First-principles data

Compound; Space group; Theory; Result
α-alumina; -; r2SCAN meta-GGA; "electron density-of-states effective mass 0.40 m₀; minimum directional electron effective mass 0.39 m₀; effective electron mass mn* in the direction of largest mass 0.42 m₀; CB to CB+1 separation ΔE at the CBM k-point 3.00 eV; DOS effective mass md* for holes 5.59 m₀; hole effective mass in the lightest direction 2.15 m₀"
tetragonal ZnSr2TeO6; I4/m, no. 87; r2SCAN meta-GGA; "electron density-of-states effective mass 0.347 m₀; minimum directional electron effective mass 0.332 m₀; effective electron mass mn* in the direction of largest mass 0.364 m₀; CB to CB+1 separation ΔE at the CBM k-point 3.79 eV; DOS effective mass md* for holes 3.58 m₀; hole effective mass in the lightest direction 1.648 m₀"
trigonal cesium oxide; P-3m1, no. 164; r²SCAN+rVV10; "electron density-of-states effective mass 0.39 m₀; minimum directional electron effective mass 0.38 m₀; effective electron mass mn* in the direction of largest mass 0.43 m₀; CB to CB+1 separation ΔE at the CBM k-point 2.24 eV; DOS effective mass md* for holes 5.64 m₀; hole effective mass in the lightest direction 1.30 m₀"
hexagonal MoP2Se2; P63/mmc, no. 194; r²SCAN+D4; "electron density-of-states effective mass 1.98 m₀; minimum energy separation to the next conduction band for states near the CBM 0.00 eV; minimum directional electron effective mass 0.29 m₀; effective electron mass mn* in the direction of largest mass 1.55 m₀; CB to CB+1 separation ΔE at the CBM k-point 0.13 eV; DOS effective mass md* for holes 0.96 m₀"
orthorhombic MnLi2Br4; Cmmm, no. 65; r²SCAN+U+rVV10; "electron density-of-states effective mass 3.54 m₀; minimum energy separation to the next conduction band for states near the CBM 0.49 eV; minimum directional electron effective mass 0.70 m₀; CB to CB+1 separation ΔE at the CBM k-point 0.63 eV; DOS effective mass md* for holes 6.16 m₀; smallest separation ΔE_min to the next band for near-edge hole states 0.01 eV"
tetragonal AlCuGeSiAs4; I-4, no. 82; r2SCAN meta-GGA; "electron density-of-states effective mass 0.48 m₀; minimum directional electron effective mass 0.42 m₀; effective electron mass mn* in the direction of largest mass 0.54 m₀; CB to CB+1 separation ΔE at the CBM k-point 0.35 eV; DOS effective mass md* for holes 1.00 m₀; hole effective mass in the lightest direction 0.35 m₀"
orthorhombic CdBaO2; Pnma, no. 62; r2SCAN meta-GGA; "electron density-of-states effective mass 0.33 m₀; minimum directional electron effective mass 0.332 m₀; effective electron mass mn* in the direction of largest mass 0.348 m₀; CB to CB+1 separation ΔE at the CBM k-point 1.74 eV; DOS effective mass md* for holes 3.944 m₀; hole effective mass in the lightest direction 0.734 m₀"
monoclinic NbTlOCl4; C2, no. 5; r²SCAN+rVV10; "electron density-of-states effective mass 3.67 m₀; minimum directional electron effective mass 0.64 m₀; CB to CB+1 separation ΔE at the CBM k-point 2.33 eV; DOS effective mass md* for holes 1.04 m₀; hole effective mass in the lightest direction 0.39 m₀; mh* along the heaviest direction 2.41 m₀"